First-principles data

1. ZnCaBaAs<sub>2</sub> (Cmc2<sub>1</sub>), (110) facet, film 12.5 angstroms in thickness: HSEsol ionization energy 3.15 eV
2. Bi<sub>2</sub>Te<sub>3</sub> (R3m), nanosheet, 2 monolayers: rVV10 (remark: doubtful) ionization energy 5.24 eV [expt.: Bi2Te3 (R-3m): ionisation energy = 5.3 eV (photoemission threshold)]
3. In3GaP2Sb2 (R3m), (11-20) surface, 8.6 Å film: DFT-r2SCAN ionization energy 5.10 eV
4. CdMgS<sub>2</sub> (Pmc2<sub>1</sub>), (010) facet, film 21.1 angstroms in thickness: DFT-HSE06 ionization energy 7.00 eV
5. Bi<sub>2</sub>Zn<sub>2</sub>Ca (P-3m1), (10-11) facet, film 10.4 angstroms in thickness: PBEsol+D3(BJ) ionization energy 3.96 eV
6. ReNbS<sub>4</sub> (P-1), nanosheet, 1 monolayer: DFT-r2SCAN ionization energy 6.07 eV
7. CdCu<sub>2</sub>GeS<sub>3</sub>Te (Cm), (010) facet, film 15.8 angstroms in thickness: DFT-PBEsol ionization energy 5.34 eV
8. ZnP<sub>2</sub> (Pna2<sub>1</sub>), (100) facet, film 4.6 angstroms in thickness: DFT-r2SCAN ionization energy 5.21 eV